With HSEsol, we obtain for CaRuFeSi2 [I-4m2, No. 119] a density of states N(E) averaged over approximately E_F ± 0.4 eV of 0.322 states/eV per atom.
Calculations on an As atom occupying a Se lattice site (AsSe) (next to 3 Zr) in ZrPtSe2Te2 [P3m1, No. 156] (1 in every 8 substituted) with HSE06+D3(BJ) yield a density of states N(E) averaged over approximately E_F ± 0.4 eV of 0.153 states/eV per atom.
With HSE06, we obtain for a neutral vacant Co site (VCo) (next to 9 Co and 3 Ni) in Co4Ni3 [P63/m, No. 176] (simulation box of 28 atoms) (remark: doubtful: the cells may be in different spin or electronic states, so their differences needn't come from the stated change) a density of states N(E) averaged over approximately E_F ± 0.4 eV of 0.267 states/eV per atom, a spin polarisation near the Fermi level of -20.85 %, a net spin magnetic moment per cell of 38.52 μ_B and a max. atomic spin moment m_s of 2.154 μ_B.
Calculations on Pt [I4/mmm, No. 139] with MS-PBEl yield a density of states N(E) averaged over approximately E_F ± 0.4 eV of 1.488 states/eV per atom.
With r²SCAN+rVV10, we obtain for a (110)-oriented Sr2Ni3 surface [Cmce, No. 64] (6.7 Å thin film) a density of states N(E) averaged over approximately E_F ± 0.4 eV of 1.027 states/eV per atom.
With r²SCAN+rVV10, we obtain for neutral antisite Ni on the Al sublattice (NiAl) (next to 6 Al, 6 Ni and 2 Rh) in RhNi4CuAl6 [Amm2, No. 38] (simulation box of 24 atoms) a density of states N(E) averaged over approximately E_F ± 0.4 eV of 0.439 states/eV per atom.
With r²SCAN-L, we obtain for a Ga atom occupying a B lattice site (GaB) (site 1 of 3) in hP12-WB2 [P63/mmc, No. 194] (3.12% Ga-doped) a density of states N(E) averaged over approximately E_F ± 0.4 eV of 0.279 states/eV per atom.
Calculations on HfTa3Si2 [Fmm2, No. 42] with r²SCAN-L yield a density of states N(E) averaged over approximately E_F ± 0.4 eV of 0.546 states/eV per atom.
Calculations on an Ag atom occupying a Pt lattice site (AgPt) in Ti2Pt [I4/mmm, No. 139] (1 in every 9 substituted) with OFR2 yield a density of states N(E) averaged over approximately E_F ± 0.4 eV of 0.701 states/eV per atom.
Calculations on eta-carbide-type Ti4Cu2O with HSE06 yield a density of states N(E) averaged over approximately E_F ± 0.4 eV of 0.337 states/eV per atom, a spin polarisation near the Fermi level of -11.16 % and a max. atomic spin moment m_s of 0.489 μ_B.
With rVV10, we obtain for a neutral O interstitial in PdNb2S2Se4 [C2/m] (27-atom cell) a density of states N(E) averaged over approximately E_F ± 0.4 eV of 0.215 states/eV per atom.
Calculations on neutral antisite Hf on the Pd sublattice (HfPd) in Hf2PdNi3Al2 [P3m1, No. 156] (simulation box of 32 atoms) with PBEsol yield a density of states N(E) averaged over approximately E_F ± 0.4 eV of 0.573 states/eV per atom.